Crystal, Case, Functional, Result
the reactant complex of the gas-phase ligand exchange SiH2(CH3)2 + BH3 → SiH3CH3 + BH2CH3, singlet, ωB97X-D3(BJ), r_B–C (bond formed during the reaction) 3.18 Å; MBO(B–C) for the bond formed during the reaction 0.00
transition state for the gas-phase protolysis reaction B(CH3)2(OCH3) + CH3OH → B(CH3)(OCH3)2 + CH4, singlet PES, ωB97X-D3(BJ), distance between the B and C atoms of the bond being broken 1.85 Å; Mayer bond order of the breaking B–C bond 0.72; distance between the H and O atoms of the bond being broken 1.20 Å; Mayer bond order of the breaking H–O bond 0.44; d(B–O) of the forming bond 1.61 Å; Mayer bond order (MBO) of the B–O bond being formed 0.65
gas-phase formation of B(CH2CH3)2(CH3) and Zn(C2H5)(CH3) from B(CH2CH3)(CH3)2 and Zn(C2H5)2 via ligand exchange, -, ωB97X-D3(BJ), "B–C interatomic distance for the bond that reacts in the first reactant 1.58 Å; B-C Mayer BO (reacting bond, reactant 1) 1.20; q_Hirshfeld(B) in the first reactant 0.20 e; reacting Zn-C bond distance in reactant 2 1.96 Å; Mayer bond order of the reacting Zn-C bond in the second reactant 0.97; Hirshfeld charge on Zn in the second reactant 0.48 e"
the product complex of the gas-phase ligand exchange Al(CH3)2Cl + BBr3 → Al(CH3)BrCl + BBr2CH3, singlet, ωB97X-D3(BJ), r_B–C (bond formed during the reaction) 1.57 Å; MBO(B–C) for the bond formed during the reaction 1.31
pre-reaction complex of the gas-phase ligand exchange GaH(CH3)2 + BH3 → GaH2(CH3) + BH2CH3, S = 0, ωB97X-D3(BJ), r_B–C (bond formed during the reaction) 3.50 Å; MBO(B–C) for the bond formed during the reaction 0.00